Ti3Ga/diamond(110) contact; r2SCAN with HSE06 band edges (remark: this method failed its lab check); n-SBH 4.18 eV; p-SBH 1.12 eV
W/AlN(0001) contact; r2SCAN with HSE06 band edges (remark: this method failed its lab check); n-SBH 2.79 eV; p-SBH 2.82 eV
Ca(111) on SiC(11−20) (4H structure); r2SCAN+rVV10 with HSE06 band edges; n-SBH 1.67 eV
VIr3 on AlGaN2(0001); r2SCAN with HSE06 band edges (remark: this method failed its lab check); n-SBH 2.58 eV; p-SBH 1.61 eV
Al/CdZnTe2(110) contact; r2SCAN with HSE06 band edges (remark: this method failed a lab check: a barrier's change between two contacts on one III–V crystal; this method failed a lab check: a barrier's change between two nitrides or other such compounds on Si or Ge); n-SBH 0.64 eV; p-SBH 0.84 eV
LaZn(110) deposited on Li3As(0001); r2SCAN+rVV10 with HSE06 band edges (remark: this method failed a lab check: a barrier's change between two metals on one substrate); n-SBH -0.06 eV; p-SBH 1.14 eV
Nb(110) deposited on SrTiO3(100); r2SCAN+rVV10 with HSE06 band edges (remark: this method failed a lab check: a barrier's change between two metals on one substrate); n-SBH 0.21 eV; p-SBH 3.12 eV
Yb3Ge5/O-terminated diamond(111) contact; r2SCAN with HSE06 band edges (remark: this method failed its lab check); n-SBH 4.15 eV; p-SBH 1.15 eV